We ran r2SCAN meta-GGA on a neutral Cd vacancy (VCd) in Ti2Cd (I4/mmm) (calculated in a cell of 27 atoms) and found that its mean outward shift of the defect site's first shell of neighbours is -0.029 Å and its largest shift of a host atom is 0.115 Å.

We ran GGA-PBEsol on neutral Ga on the Sb site (GaSb) in Ga4SbAs3 (P-43m) (calculated in a cell of 32 atoms) and found that its mean outward shift of the defect site's first shell of neighbours is -0.134 Å and its largest shift of a host atom is 0.134 Å.

When a neutral Se vacancy (VSe) in Cd3SeTe2 (P63mc) (calculated in a cell of 36 atoms) is calculated with GGA-PBE, the mean outward shift of the defect site's first shell of neighbours is 0.039 Å and the largest shift of a host atom is 0.867 Å.

When a neutral Al-on-As antisite (site 2 of 2) in AlGaAsSb (Pm) (32-atom cell) is calculated with DFT-LDA, the mean outward shift of the defect site's first shell of neighbours is 0.011 Å and the largest shift of a host atom is 0.101 Å.

When a neutral Nb vacancy (VNb) in ferroelectric LiNbO3 (R3c) (calculated in a cell of 40 atoms) is calculated with GGA-PBE, the mean outward shift of the defect site's first shell of neighbours is 0.488 Å and the largest shift of a host atom is 0.644 Å.

We ran rev-vdW-DF2 on neutral Te on the Bi site (TeBi) in AlSb2BiTe5 (P3m1) (calculated in a cell of 36 atoms) and found that its mean outward shift of the defect site's first shell of neighbours is 0.058 Å and its largest shift of a host atom is 0.251 Å.

When a neutral Os vacancy (VOs) in B20 OsSi (calculated in a cell of 32 atoms) is calculated with GGA-PBEsol, the mean outward shift of the defect site's first shell of neighbours is -0.183 Å and the largest shift of a host atom is 0.198 Å.

We ran GGA-PBE on a neutral S vacancy in spinel FeCr2S4 (Fd-3m) (28-atom cell) and found that its mean outward shift of the defect site's first shell of neighbours is 0.204 Å and its largest shift of a host atom is 0.294 Å.

When a neutral Se vacancy in 2H-WSe2 (P63/mmc) (24-atom cell) is calculated with PBE+D3(BJ), the mean outward shift of the defect site's first shell of neighbours is -0.078 Å and the largest shift of a host atom is 0.097 Å.

When a neutral O vacancy (VO) (site 2 of 3) in Fe4O3F5 (Amm2) (calculated in a cell of 24 atoms) is calculated with GGA-PBE, the mean outward shift of the defect site's first shell of neighbours is 0.303 Å and the largest shift of a host atom is 0.378 Å.

We ran GGA-PBE on a neutral Cd vacancy (next to 2 S and 2 Se) in Cd3SSeTe (Imm2) (30-atom cell) and found that its mean outward shift of the defect site's first shell of neighbours is -0.076 Å and its largest shift of a host atom is 0.195 Å.

When a neutral P vacancy in SrPd2AsP (I4mm) (25-atom cell) is calculated with r2SCAN meta-GGA, the mean outward shift of the defect site's first shell of neighbours is 0.398 Å and the largest shift of a host atom is 0.512 Å.

We ran rev-vdW-DF2 on a neutral W vacancy (VW) (site 1 of 3) in W3MoS4Se4 (Pmm2) (calculated in a cell of 24 atoms) and found that its mean outward shift of the defect site's first shell of neighbours is 0.032 Å and its largest shift of a host atom is 0.068 Å.

When a neutral P vacancy (next to 6 Ru and 3 Zr) in ZrRuP (P31m) (27-atom cell) is calculated with r2SCAN meta-GGA, the mean outward shift of the defect site's first shell of neighbours is -0.036 Å and the largest shift of a host atom is 0.471 Å.

We ran r2SCAN meta-GGA on neutral Ga on the In site (GaIn) in InGa3Sb4 (P-4m2) (calculated in a cell of 32 atoms) and found that its mean outward shift of the defect site's first shell of neighbours is -0.127 Å and its largest shift of a host atom is 0.129 Å.

We ran r2SCAN meta-GGA on a neutral Ru vacancy (VRu) in TiRuO4 (P-421m) (calculated in a cell of 24 atoms) and found that its mean outward shift of the defect site's first shell of neighbours is 0.134 Å and its largest shift of a host atom is 0.200 Å.

When a neutral S vacancy (VS) (next to 3 Ta) in WTaS4 (P-6m2) (calculated in a cell of 24 atoms) is calculated with rev-vdW-DF2, the mean outward shift of the defect site's first shell of neighbours is 0.151 Å and the largest shift of a host atom is 0.319 Å.

We ran GGA-PBEsol on a neutral Na vacancy (VNa) in ilmenite-type NaNbO3 (R-3) (calculated in a cell of 40 atoms) and found that its mean outward shift of the defect site's first shell of neighbours is 0.065 Å and its largest shift of a host atom is 0.161 Å.

When a neutral I vacancy (VI) in CdI2-type FeI2 (calculated in a cell of 24 atoms) is calculated with rev-vdW-DF2, the mean outward shift of the defect site's first shell of neighbours is 0.713 Å and the largest shift of a host atom is 0.892 Å.

When a neutral Sc vacancy (VSc) in thortveitite (Sc2Si2O7) (C2/m) (calculated in a cell of 33 atoms) is calculated with GGA-PBEsol, the mean outward shift of the defect site's first shell of neighbours is 0.399 Å and the largest shift of a host atom is 0.706 Å.

We ran GGA-PBEsol on a neutral Ti vacancy (VTi) (site 1 of 3) in Ba2SrTi3O9 (Amm2) (calculated in a cell of 30 atoms) and found that its mean outward shift of the defect site's first shell of neighbours is 0.151 Å and its largest shift of a host atom is 0.220 Å.

When a neutral C vacancy (VC) in TaNbC2 (R-3m) (calculated in a cell of 28 atoms) is calculated with r2SCAN meta-GGA, the mean outward shift of the defect site's first shell of neighbours is 0.104 Å and the largest shift of a host atom is 0.109 Å.

When a neutral Ta vacancy (VTa) in Li2TaSbO6 (R-3) (calculated in a cell of 40 atoms) is calculated with GGA-PBE, the mean outward shift of the defect site's first shell of neighbours is 0.208 Å and the largest shift of a host atom is 0.766 Å.

We ran GGA-PBE on a neutral O vacancy (VO) (next to 3 Si) in SnSi3O8 (Cmmm) (calculated in a cell of 24 atoms) and found that its mean outward shift of the defect site's first shell of neighbours is 0.010 Å and its largest shift of a host atom is 0.155 Å.

We ran PBE+D3(BJ) on a neutral S vacancy in HfSSe (P-3m1) (24-atom cell) and found that its mean outward shift of the defect site's first shell of neighbours is 0.063 Å and its largest shift of a host atom is 0.063 Å.

When a neutral Se vacancy (VSe) in Hf2S3Se (P3m1) (calculated in a cell of 24 atoms) is calculated with PBE+D3(BJ), the mean outward shift of the defect site's first shell of neighbours is 0.045 Å and the largest shift of a host atom is 0.046 Å.

When the neutral vacancy (VIr) in fcc Ir (calculated in a cell of 27 atoms) is calculated with r2SCAN meta-GGA, the mean outward shift of the defect site's first shell of neighbours is -0.031 Å and the largest shift of a host atom is 0.031 Å.

We ran GGA-PBE on a neutral Ge vacancy (VGe) in Ge2Si3O10 (C2) (calculated in a cell of 30 atoms) and found that its mean outward shift of the defect site's first shell of neighbours is -0.340 Å and its largest shift of a host atom is 1.279 Å.

We ran GGA-PBEsol on a neutral Si vacancy (VSi) (site 5 of 5) in CSi5 (P3m1) (calculated in a cell of 24 atoms) (remark: doubtful: the result may have an error that comes from the set-up or the analysis) and found that its mean outward shift of the defect site's first shell of neighbours is 0.176 Å.

When a neutral Mg vacancy (site 1 of 3) in Mg2ZnO3 (C2/m) (36-atom cell) is calculated with GGA-PBE, the mean outward shift of the defect site's first shell of neighbours is 0.159 Å and the largest shift of a host atom is 0.179 Å.

When a neutral Si vacancy (VSi) (site 5 of 9) in SnSi9 (Cm) (calculated in a cell of 30 atoms) is calculated with r2SCAN meta-GGA, the mean outward shift of the defect site's first shell of neighbours is -0.173 Å and the largest shift of a host atom is 0.416 Å.

We ran r2SCAN meta-GGA on a neutral Mg vacancy (VMg) (site 2 of 4) in Mg7ZnS8 (Cmmm) (calculated in a cell of 32 atoms) and found that its mean outward shift of the defect site's first shell of neighbours is 0.083 Å and its largest shift of a host atom is 0.086 Å.